1. amorphous InGaZnO4 (cooled at 270 K/ps), O atom (bonded to 1 In and 2 Ga at 1.83 to 2.17 Å), defect-free, quenched sample 6: LAK on r2SCAN geometries (remark: such values missed their lab check; a learned potential made the glass) electric quadrupole coupling constant C_Q of the O-17 nucleus 4.14 MHz